{"formula": "tetragonal perovskite barium titanium oxide", "case": "+2.4% uniaxial strain along [110]", "xc": "LDA", "calculated band gap [eV]": 1.77, "experiment": "unstrained BaTiO3 (tetragonal, P4mm): band gap 3.3 eV"}